First-principles data

Q: What does PBEsol, with HSE06's band energies give for RbMgH3 [Pm-3m] (carriers: holes)?
A: The hole mobility along the highest-mobility axis (full matrix elements) is 260 cm²/(V s), the p-type weighted mobility μp(md*/m0)^(3/2) is 520 cm²/(V s), the hole transport relaxation time τh is 100 fs, the ρ_acoustic/ρ_total for holes is 20 % and the valence-band DOS mass m*_DOS based on HSE06 band energies is 1.59 mₑ.

Q: What does PBEsol, with HSE06's band energies give for monoclinic Li2Al2Te3Se [C2, no. 5] (carriers: holes)?
A: The hole mobility along the highest-mobility axis (full matrix elements) is 130 cm²/(V s), the p-type weighted mobility μp(md*/m0)^(3/2) is 44 cm²/(V s), the hole transport relaxation time τh is 30 fs, the thermopower magnitude at a hole density of 10¹⁸ cm⁻³ from the same model is 400 μV K⁻¹, the ρ_acoustic/ρ_total for holes, to the nearest 5% is 5 % and the valence-band DOS mass m*_DOS based on HSE06 band energies is 0.70 mₑ.